Al7 Pd3 in Im-3m, no. 229 / MACE-MPA-0 (machine-learned potential) / Hill-averaged shear modulus GH: 43.32 GPa / modulus of elasticity (Hill average): 115.9 GPa / single-crystal elastic constant C11: 200.1 GPa / single-crystal elastic constant C12: 78.57 GPa / single-crystal elastic constant C44: 34.46 GPa
Ba2 Hg1 Mg1 O4 in P4/mmm, no. 123 / PET-OMat-S (machine-learned potential) / Hill-averaged shear modulus GH: 20.52 GPa / modulus of elasticity (Hill average): 54.32 GPa / single-crystal elastic constant C11: 105.1 GPa / single-crystal elastic constant C12: 45.00 GPa / single-crystal elastic constant C13: 26.98 GPa / single-crystal elastic constant C33: 69.53 GPa
HfSiC2 in R3m / SevenNet-l3i5+D3(BJ) (machine-learned potential) / Hill-averaged shear modulus GH: 49.96 GPa / modulus of elasticity (Hill average): 136.0 GPa / single-crystal elastic constant C11: 278.1 GPa / single-crystal elastic constant C12: 117.7 GPa / single-crystal elastic constant C13: 90.04 GPa / single-crystal elastic constant C33: 313.5 GPa
BaSnO2S in P4/mmm / CHGNet 0.3.0 (machine-learned potential) / Hill-averaged shear modulus GH: 36.83 GPa / modulus of elasticity (Hill average): 98.86 GPa / single-crystal elastic constant C11: 215.3 GPa / single-crystal elastic constant C12: 101.4 GPa / single-crystal elastic constant C13: 54.72 GPa / single-crystal elastic constant C33: 132.9 GPa
Cd3HgZnTe5 in Cm / Stillinger-Weber (force field) / Hill-averaged shear modulus GH: 18.83 GPa / modulus of elasticity (Hill average): 49.52 GPa / isotropic Poisson ratio (VRH): 0.315 / polycrystalline longitudinal sound velocity: 3.325 km s⁻¹ / polycrystalline transverse sound velocity: 1.729 km s⁻¹ / elastic Debye temperature θD: 180.1 K
Ge1 Si1 in Pmm2, no. 25 / Tersoff (force field) / Hill-averaged shear modulus GH: 55.83 GPa / modulus of elasticity (Hill average): 137.8 GPa / isotropic Poisson ratio (VRH): 0.234 / empirical Vickers hardness estimate: 8.431 GPa / polycrystalline longitudinal sound velocity: 6.394 km s⁻¹ / polycrystalline transverse sound velocity: 3.769 km s⁻¹
AlN (aluminum nitride) / DFT-PBE / Hill-averaged shear modulus GH: 121.4 GPa / modulus of elasticity (Hill average): 301.5 GPa / single-crystal elastic constant C11: 375.5 GPa / single-crystal elastic constant C12: 128.1 GPa / single-crystal elastic constant C13: 97.89 GPa [observed: shear modulus = 126 GPa (ceramic, hot-pressed), Young's modulus = 300 GPa (ceramic, 95% purity, zero open porosity), C11 = 390 GPa (hexagonal, single crystal, extracted by fitting measured SAW data, surface acoustic wave velocities), C12 = 149 GPa (wurtzite, 298 K), C13 = 99 GPa (wurtzite, 298 K)]
Cu1 Si4 Ti2 Zn1 in P-4m2, no. 115 / PET-OMAD-S (machine-learned potential) / Hill-averaged shear modulus GH: 82.89 GPa / modulus of elasticity (Hill average): 204.6 GPa / single-crystal elastic constant C11: 227.4 GPa / single-crystal elastic constant C12: 109.8 GPa / single-crystal elastic constant C13: 79.29 GPa / single-crystal elastic constant C33: 179.3 GPa
HfGeSi4O12 in C2 / MACE-MPA-0+D3(BJ) (machine-learned potential) / Hill-averaged shear modulus GH: 25.40 GPa / modulus of elasticity (Hill average): 59.41 GPa
Ge3 Hf3 N8 in P-6, no. 174 / MACE-MPA-0 (machine-learned potential) / Hill-averaged shear modulus GH: 24.01 GPa / modulus of elasticity (Hill average): 66.65 GPa / single-crystal elastic constant C11: 121.1 GPa / single-crystal elastic constant C12: 89.25 GPa / single-crystal elastic constant C13: 70.99 GPa / single-crystal elastic constant C33: 199.8 GPa
Ga2AlP2As in P3m1, on the lattice of In2AlP2As / MACE-MPA-0+D3(BJ) (machine-learned potential) / Hill-averaged shear modulus GH: 33.04 GPa / modulus of elasticity (Hill average): 75.97 GPa / single-crystal elastic constant C11: 87.64 GPa / single-crystal elastic constant C12: 15.58 GPa / single-crystal elastic constant C13: 6.86 GPa / single-crystal elastic constant C33: 91.44 GPa
ZrSiSe (zirconium silicon selenide) in P4/nmm, no. 129 / PBE+D3(BJ) (remark: doubtful) / Hill-averaged shear modulus GH: 86.04 GPa / modulus of elasticity (Hill average): 208.3 GPa / single-crystal elastic constant C11: 244.0 GPa / single-crystal elastic constant C12: 68.22 GPa / single-crystal elastic constant C13: 76.32 GPa / single-crystal elastic constant C33: 165.0 GPa